DFT results

Task: estimate the r2SCAN meta-GGA result for YAlGa2N4 (space group I-4) (uniaxial [001] strain of -1.6%).
Answer: hole mass (harmonic mean over directions) 1.678 m_e, energy relative to the unstrained cell 0.773 meV/atom and uniaxial stress, positive in tension -1.131 GPa

Q: What does GGA-PBE give for AlGa3Sb4 (space group P3m1) (at 6 GPa)?
A: The hole mass (harmonic mean over directions) is 0.105 m_e.

Q: What does r2SCAN meta-GGA give for HfGeSi2O8 (space group Pmmm)?
A: The hole mass (harmonic mean over directions) is 1.831 m_e.

Q: What does GGA-PBE give for a sheet of CdF2 (remark: doubtful)?
A: The hole mass (harmonic mean over directions) is 1.861 m_e.

Q: What does DFT-LDA give for Cd3F2Br2Cl2 (space group Fmmm) (remark: doubtful)?
A: The hole mass (harmonic mean over directions) is 0.662 m_e.

Q: What does r2SCAN meta-GGA give for Zn2SSe (space group P3m1) (+3% uniaxial strain along [11-20])?
A: The hole mass (harmonic mean over directions) is 0.432 m_e, the energy relative to the unstrained cell is 4.941 meV/atom and the uniaxial stress, positive in tension is 2.516 GPa.

Task: estimate the r²SCAN+D3(BJ) result for InI (space group Cmcm) (-0.8% uniaxial strain along [010]).
Answer: hole mass (harmonic mean over directions) 0.268 m_e

Task: estimate the GGA-PBE result for ordered Na0.5Li0.5NbO3 (space group R3) (+2% biaxial strain in (0001), no Poisson relaxation) (remark: doubtful).
Answer: hole mass (harmonic mean over directions) 3.050 m_e

Task: estimate the rVV10 result for Ge2As2Te5 (space group P-3m1) (+1.2% equibiaxial strain in (0001)) (remark: doubtful: the gap is so narrow that the bands may be inverted).
Answer: hole mass (harmonic mean over directions) 0.128 m_e

Task: estimate the GGA-PBE result for HfZrGeO6 (space group P3m1).
Answer: hole mass (harmonic mean over directions) 0.998 m_e

Task: estimate the GGA-PBE result for ordered Ga0.5Al0.5P (space group P3m1) (-1.2% equibiaxial strain in (11-20)).
Answer: hole mass (harmonic mean over directions) 0.328 m_e, energy relative to the unstrained cell 3.361 meV/atom and mean in-plane stress, positive in tension -2.087 GPa

Task: estimate the GGA-PBE result for BaSc2Si2 (space group P4mm).
Answer: hole mass (harmonic mean over directions) 1.013 m_e

Task: estimate the GGA-PBEsol result for WO3 (space group Pm-3m) (-0.75% biaxial strain in the (110) plane) (remark: doubtful).
Answer: hole mass (harmonic mean over directions) 1.682 m_e

Task: estimate the rev-vdW-DF2 result for ordered MoSe1.5Te0.5 (space group P3m1) (+0.8% equibiaxial strain in (0001)).
Answer: hole mass (harmonic mean over directions) 1.153 m_e, energy relative to the unstrained cell 1.624 meV/atom and mean in-plane stress, positive in tension 1.557 GPa

Q: What does WC give for Ba2SrTi3O9 (space group P3m1)?
A: The hole mass (harmonic mean over directions) is 1.391 m_e.

Q: What does r2SCAN meta-GGA give for ordered Ga0.5Al0.5P0.375As0.625 (space group Pm) (uniaxial ε_[010] = +1.6%, ε_⊥ = 0)?
A: The hole mass (harmonic mean over directions) is 0.272 m_e.